Simulation summary

When C18H30Br2N6O8 (space group P-1) is calculated with r2SCAN+rVV10, the effective mass of electrons is 3.10 m_e.

We ran r2SCAN+rVV10 on FrTl2NbS4 (space group I-42m) and found that its effective mass of electrons is 1.70 m_e.

We ran HSE06 + spin-orbit coupling on Cu3AsS4 (space group I-42m) and found that its effective mass of electrons is 0.48 m_e.

We ran r2SCAN meta-GGA on In3AsO7 (space group C2221) and found that its effective mass of electrons is 0.21 m_e.

When Rb3YSc2Se6 (space group C2/m) is calculated with r2SCAN+rVV10, the effective mass of electrons is 0.68 m_e.

We ran r2SCAN+U+rVV10 on Cs2PbFeCl6 (space group Immm) and found that its effective mass of electrons is 2.60 m_e.

We ran r2SCAN+rVV10 on Fr3O4At (space group Imm2) and found that its effective mass of electrons is 1.10 m_e.

We ran r2SCAN+U on Li2Ni3O6 (space group P-1) and found that its effective mass of electrons is 1.50 m_e.

When Ni3Pa2O8 (space group C2/m) is calculated with r2SCAN+U, the effective mass of electrons is 9.20 m_e.

We ran r2SCAN+rVV10 on Rb2TcOCl5 (space group I4mm) and found that its effective mass of electrons is 4.90 m_e.

We ran r2SCAN+U+rVV10 on Li2MnBr5 (space group Cm) and found that its effective mass of electrons is 0.91 m_e.

We ran r2SCAN+U on MnTiO4 (space group Cccm) and found that its effective mass of electrons is 2.80 m_e.

When C40H26Br2 (space group C2) is calculated with r2SCAN+rVV10, the effective mass of electrons is 5.30 m_e.

When Ca2PaP3 (space group C2/m) is calculated with r2SCAN meta-GGA, the effective mass of electrons is 0.75 m_e.

When Al2SiSe (space group I-42d) is calculated with r2SCAN meta-GGA, the effective mass of electrons is 0.43 m_e.

When MnGaSe3 (space group C2/m) is calculated with r2SCAN+rVV10, the effective mass of electrons is 4.40 m_e.

We ran r2SCAN meta-GGA on CaCuSeF (space group P4/nmm) and found that its effective mass of electrons is 0.31 m_e.

When C15H24Cl2FeN24O8 (space group R3) is calculated with r2SCAN+rVV10, the effective mass of electrons is 11.00 m_e.

We ran r2SCAN+U on Rb2USCl5 (space group I4mm) and found that its effective mass of electrons is 7.40 m_e.

We ran r2SCAN meta-GGA on Pb2In(PO4)(P2O7) (space group P21/c) and found that its effective mass of electrons is 3.10 m_e.

We ran r2SCAN+U on LiCuMnCl6 (space group P42nm) and found that its effective mass of electrons is 3.10 m_e.

We ran r2SCAN+rVV10 on RbTlGeSe2S (space group C2/m) and found that its effective mass of electrons is 1.10 m_e.

When KNaSO4 (space group P3m1) is calculated with r2SCAN meta-GGA, the effective mass of electrons is 0.56 m_e.

When LiZnPO4·H2O (space group Pca21) is calculated with r2SCAN meta-GGA, the effective mass of electrons is 0.53 m_e.